Calculated properties

G0W0@ωB97X-D3(BJ)//ωB97X-D3(BJ) run on gaseous Cu(hfac)(vtms), name: (hexafluoroacetylacetonato)(vinyltrimethylsilane)copper (remark: not checked against measurements) finished: IE of occupied level 25, numbered from the top with degenerate levels merged = 16.8 eV, IE of occupied level 26, numbered from the top with degenerate levels merged = 16.8 eV, IE of occupied level 27, numbered from the top with degenerate levels merged = 16.9 eV, IE of occupied level 28, numbered from the top with degenerate levels merged = 18.1 eV, IE of occupied level 29, numbered from the top with degenerate levels merged = 18.2 eV, IE of occupied level 30, numbered from the top with degenerate levels merged = 19.8 eV
G0W0@ωB97X-D3(BJ)//ωB97X-D3(BJ) run on gaseous Ir(acac)(cod), name: (acetylacetonato)(1,5-cyclooctadiene)iridium (remark: not checked against measurements) finished: IE of occupied level 25, numbered from the top with degenerate levels merged = 16.6 eV, IE of occupied level 26, numbered from the top with degenerate levels merged = 16.9 eV, IE of occupied level 27, numbered from the top with degenerate levels merged = 17.7 eV, IE of occupied level 28, numbered from the top with degenerate levels merged = 17.8 eV, IE of occupied level 29, numbered from the top with degenerate levels merged = 19.2 eV, IE of occupied level 30, numbered from the top with degenerate levels merged = 19.3 eV
G0W0@ωB97X-D3(BJ)//ωB97X-D3(BJ) run on gaseous CoCp(CO)(SMe2), name: carbonyl(cyclopentadienyl)(dimethyl sulfide)cobalt (remark: not checked against measurements; a ground state's spin is unsure) finished: IE of occupied level 25, numbered from the top with degenerate levels merged = 25.5 eV, IE of occupied level 26, numbered from the top with degenerate levels merged = 26.7 eV, IE of occupied level 27, numbered from the top with degenerate levels merged = 33.3 eV
G0W0@ωB97X-D3(BJ)//ωB97X-D3(BJ) run on gaseous W(CO)5(py), name: pentacarbonyl(pyridine)tungsten (remark: not checked against measurements) finished: IE of occupied level 25, numbered from the top with degenerate levels merged = 25.2 eV, IE of occupied level 26, numbered from the top with degenerate levels merged = 26.2 eV, IE of occupied level 27, numbered from the top with degenerate levels merged = 30.2 eV, IE of occupied level 28, numbered from the top with degenerate levels merged = 33.0 eV, IE of occupied level 29, numbered from the top with degenerate levels merged = 34.0 eV
G0W0@ωB97X-D3(BJ)//ωB97X-D3(BJ) run on gaseous Mo(iPrCp)2H2, name: dihydridobis(isopropylcyclopentadienyl)molybdenum (remark: not checked against measurements) finished: IE of occupied level 25, numbered from the top with degenerate levels merged = 22.3 eV, IE of occupied level 26, numbered from the top with degenerate levels merged = 25.0 eV, IE of occupied level 27, numbered from the top with degenerate levels merged = 26.8 eV
G0W0@ωB97X-D3(BJ)//ωB97X-D3(BJ) run on gaseous Pt(OH)(dmap), name: (1-dimethylamino-2-propoxo)(hydroxo)platinum (remark: not checked against measurements) finished: IE of occupied level 25, numbered from the top with degenerate levels merged = 28.9 eV, IE of occupied level 26, numbered from the top with degenerate levels merged = 29.4 eV, IE of occupied level 27, numbered from the top with degenerate levels merged = 30.2 eV
G0W0@ωB97X-D3(BJ)//ωB97X-D3(BJ) run on gaseous Mo(acac)3, name: tris(acetylacetonato)molybdenum (remark: not checked against measurements) finished: IE of occupied level 25, numbered from the top with degenerate levels merged = 19.0 eV, IE of occupied level 26, numbered from the top with degenerate levels merged = 22.3 eV, IE of occupied level 27, numbered from the top with degenerate levels merged = 23.7 eV, IE of occupied level 28, numbered from the top with degenerate levels merged = 24.3 eV, IE of occupied level 29, numbered from the top with degenerate levels merged = 31.1 eV